1. chalcopyrite CuGaTe2 (I-42d): the study of doping limits (r2SCAN+rVV10, against HSE06's band edges) n-type doping limit below the conduction band minimum 0.76 eV, VBM-referenced Fermi energy at the hole-doping limit -0.41 eV, minimum of the electron and hole doping limits -0.41 eV
2. Ga2GeSe (I-42d): the study of doping limits (r2SCAN+rVV10, against HSE06's band edges) n-type doping limit below the conduction band minimum 0.22 eV, VBM-referenced Fermi energy at the hole-doping limit 0.13 eV, larger of the doping-limit offsets EC − E_lim(n) and E_lim(p) − EV 0.22 eV
3. Rb2ZnGeTe4 (C2/c): the study of doping limits (r2SCAN, against HSE06's band edges) n-type doping limit below the conduction band minimum 0.29 eV
4. Cd5SeS4 (I-4m2): the study of doping limits (r2SCAN+rVV10, against HSE06's band edges) n-type doping limit below the conduction band minimum -0.80 eV, VBM-referenced Fermi energy at the hole-doping limit -0.07 eV
5. barium dititanate (Pnma): the study of doping limits (r2SCAN, against HSE06's band edges) n-type doping limit below the conduction band minimum -0.27 eV, VBM-referenced Fermi energy at the hole-doping limit 1.52 eV
6. RhTaO4 (I4_1md): the study of doping limits (r2SCAN, against HSE06's band edges) n-type doping limit below the conduction band minimum 1.09 eV, VBM-referenced Fermi energy at the hole-doping limit 0.70 eV, minimum of the electron and hole doping limits 0.70 eV
7. BiAsSe3 (R3m): the study of doping limits (r2SCAN+rVV10, against HSE06's band edges) n-type doping limit below the conduction band minimum 0.37 eV, VBM-referenced Fermi energy at the hole-doping limit 0.26 eV
8. LaCuTeS (P2_1/c): the study of doping limits (r2SCAN, against HSE06's band edges) n-type doping limit below the conduction band minimum 0.321 eV, VBM-referenced Fermi energy at the hole-doping limit -0.35 eV
9. HgCd3Se4 (P-43m): the study of doping limits (r2SCAN+rVV10, against HSE06's band edges) n-type doping limit below the conduction band minimum -0.57 eV, VBM-referenced Fermi energy at the hole-doping limit -0.09 eV, minimum of the electron and hole doping limits -0.57 eV
10. TlBiO3 (R3c): the study of doping limits (r2SCAN, against HSE06's band edges) n-type doping limit below the conduction band minimum 0.65 eV, VBM-referenced Fermi energy at the hole-doping limit 1.12 eV
11. Ag2HgSnTe2S2 (C2): the study of doping limits (r2SCAN+rVV10, against HSE06's band edges) n-type doping limit below the conduction band minimum -0.08 eV, VBM-referenced Fermi energy at the hole-doping limit 0.20 eV
12. chalcopyrite AGSe: the study of doping limits (r2SCAN, against HSE06's band edges) n-type doping limit below the conduction band minimum 0.26 eV, VBM-referenced Fermi energy at the hole-doping limit -0.25 eV, larger of the doping-limit offsets EC − E_lim(n) and E_lim(p) − EV 0.26 eV
13. Cu2HgSiTe2S2 (C2): the study of doping limits (r2SCAN, against HSE06's band edges) n-type doping limit below the conduction band minimum 0.65 eV, VBM-referenced Fermi energy at the hole-doping limit -0.27 eV
14. Hf2(CN2)N2 (P-3m1): the study of doping limits (r2SCAN+rVV10, against HSE06's band edges) n-type doping limit below the conduction band minimum 0.70 eV, VBM-referenced Fermi energy at the hole-doping limit 0.61 eV
15. Cd2Ge2As3P (C2): the study of doping limits (r2SCAN, against HSE06's band edges) n-type doping limit below the conduction band minimum -0.45 eV, VBM-referenced Fermi energy at the hole-doping limit -0.23 eV
16. TiGeTe6 (C2/m): the study of doping limits (r2SCAN+rVV10, against HSE06's band edges) n-type doping limit below the conduction band minimum -0.06 eV, VBM-referenced Fermi energy at the hole-doping limit -0.34 eV
17. Ba5Ga4Se10 (Fmm2): the study of doping limits (r2SCAN, against HSE06's band edges) n-type doping limit below the conduction band minimum 0.99 eV
18. Dy2SnS5 (Pbam): the study of doping limits (r2SCAN, against HSE06's band edges) n-type doping limit below the conduction band minimum -0.65 eV, VBM-referenced Fermi energy at the hole-doping limit 0.02 eV
19. orthorhombic sodium tantalate (Pnma): the study of doping limits (r2SCAN, against HSE06's band edges) n-type doping limit below the conduction band minimum -0.64 eV
20. NaNbO2 (P63/mmc): the study of doping limits (r2SCAN, against HSE06's band edges) n-type doping limit below the conduction band minimum 0.79 eV, VBM-referenced Fermi energy at the hole-doping limit -1.51 eV
21. Ca2HoTaO6 (P2_1/c): the study of doping limits (r2SCAN, against HSE06's band edges) n-type doping limit below the conduction band minimum 1.22 eV, VBM-referenced Fermi energy at the hole-doping limit 2.03 eV
22. CuIn5Se8 (P-42m): the study of doping limits (r2SCAN+rVV10, against HSE06's band edges) n-type doping limit below the conduction band minimum -0.169 eV, VBM-referenced Fermi energy at the hole-doping limit 0.58 eV
23. Rb2GeSe3 (C2/m): the study of doping limits (r2SCAN+rVV10, against HSE06's band edges) n-type doping limit below the conduction band minimum -0.01 eV
24. FeSi-type ruthenium monosilicide: the study of doping limits (r2SCAN, against HSE06's band edges) n-type doping limit below the conduction band minimum -0.30 eV, VBM-referenced Fermi energy at the hole-doping limit -1.18 eV